At the DFT (PBE) level, BaSrF4 [P4/mmm] (remark: doubtful: it includes the strain energy of another functional's geometry) shows an enthalpy of mixing ΔH<sub>mix</sub> from the Fm-3m end members BaF<sub>2</sub> and SrF<sub>2</sub> of 16.57 meV atom⁻¹.